gaseous ScCl2(NMe2), name: dichloro(dimethylamido)scandium
functional: ωB97M-V//ωB97X-D3(BJ)
Sc 3d share of the extra electron's orbital in the relaxed anion: 57 %
Sc 4s share of the extra electron's orbital in the relaxed anion: 28 %
share of the extra electron's orbital in the relaxed anion that lies outside the free atoms' occupied shells: 14 %
root-mean-square radius of the extra electron's orbital in the relaxed anion: 1.8 Å